Simulation summary

hexagonal ordered AlSe0.5S0.5 [P-6m2] (lattice fixed to that of Ga2SeS) was studied in LDA, where its calculated electronic band gap equals 1.0 eV.